Calculated properties

* PtCuAl4(100) (space group I422), 12.2 Å thick film: DFT-PBEsol calculated E_g 0.00 eV